{"formula": "one Br atom on free-standing graphene with a Stone-Wales defect", "xc": "r2SCAN+rVV10", "remark": "bonds of the sheet break open; the atom probably desorbs more easily than it passes", "ΔZPE (transition state minus adsorbed state) for passage through the sheet [eV]": 0.03}
{"formula": "one S atom on free-standing bicrystalline graphene with a 21.8° misorientation (pentagon-heptagon tilt boundary)", "xc": "r2SCAN+rVV10", "remark": "bonds of the sheet break open; a lower site may be missing; the atom probably desorbs more easily than it passes", "ΔZPE (transition state minus adsorbed state) for passage through the sheet [eV]": 0.02}
{"formula": "one Br atom on suspended 1H-WSe2 monolayer with a closest-spaced top–bottom pair of Se vacancies", "xc": "r2SCAN+rVV10", "remark": "bonds of the sheet break open; new bonds form within the sheet; an electronic state is unsure; the atom probably desorbs more easily than it passes", "ΔZPE (transition state minus adsorbed state) for passage through the sheet [eV]": 0.00}